## Ni10InSn5 intermetallic (Immm)
hybrid DFT (HSE06) results
remark: doubtful: the cell and its end members may not have kept one structure
alloy formation enthalpy from the Cmmm parent compounds Ni5In3 and Ni5Sn3: -2.692 meV/atom